Simulation summary

We ran r2SCAN meta-GGA on B on Si's site at the antiphase boundary on (110) in SiC [F-43m] (after sliding sideways from the ideal structure, charge -1) and found that its d_min(B–X) at the site nearest the fault plane, X = any neighboring atom is 1.74 angstrom and its shortest bond length of B in the bulk-like region away from the fault is 1.768 angstrom. When interstitial B at the 1/2⟨110⟩ 60° dislocation in Rh [Fm-3m] (Burgers vector 1/2⟨110⟩, line along ⟨110⟩, glide plane (111), one defect per 8.0 Å of line) is calculated with DFT (PBEsol), the shortest bond length of B at the dislocation core is 2.02 angstrom, the Löwdin charge on B at the dislocation core is -0.69 e, the lowest-energy site to core center distance is 4.9 angstrom and the Voronoi excess volume of its most favourable core site before segregation is 5.6 %. When interstitial B at the prismatic ⟨a⟩ edge dislocation in Ru [P63/mmc] (Burgers vector 1/3⟨11-20⟩, line along [0001], glide plane (1-100), one defect per 8.5 Å of line) is calculated with DFT (PBEsol), the shortest bond length of B at the dislocation core is 2.02 angstrom, the Löwdin charge on B at the dislocation core is -0.80 e, the lowest-energy site to core center distance is 0.8 angstrom and the Voronoi excess volume of its most favourable core site before segregation is 5.7 %. When boron interstitial at a screw dislocation with Burgers vector b = 1/2⟨111⟩ in Mo [Im-3m] (b = 1/2⟨111⟩, line direction ⟨111⟩, defect spacing of 8.1 Å along the line) is calculated with DFT (PBEsol), the nearest-neighbor distance of B in the bulk is 1.98 angstrom and the q_Löwdin(B), bulk is -0.86 e. We ran r2SCAN meta-GGA on substitutional B on the Si site at the 90° Shockley partial dislocation in Si [Fd-3m] (Burgers vector 1/6⟨112⟩, line along ⟨110⟩, glide plane (111), core structure: glide set, with the single-period reconstruction, one defect per 15.4 Å of line) and found that its shortest bond length of B at the dislocation core in the -1 charge state is 2.02 angstrom, its Löwdin charge on B at the dislocation core in charge state -1 is -0.81 e, its separation between the most favourable binding site and the centre of the dislocation core in charge state -1 is 3.7 angstrom and its excess Voronoi volume of its most stable site in the clean dislocation core, for charge state -1 is -6.1 %. We ran r2SCAN meta-GGA on B_Ge at a Lomer edge dislocation in Ge [Fd-3m] (Burgers vector 1/2⟨110⟩, line along ⟨110⟩, glide plane (001), core structure: 5/7 ring, one defect per 16.1 Å of line) (remark: the crystal between the cell's cores is strongly sheared) and found that its shortest bond length of B at the dislocation core in the -1 charge state is 2.06 angstrom, its Löwdin charge on B at the dislocation core in charge state -1 is -0.65 e, its separation between the most favourable binding site and the centre of the dislocation core in charge state -1 is 4.5 angstrom and its excess Voronoi volume of its most stable site in the clean dislocation core, for charge state -1 is -10.7 %.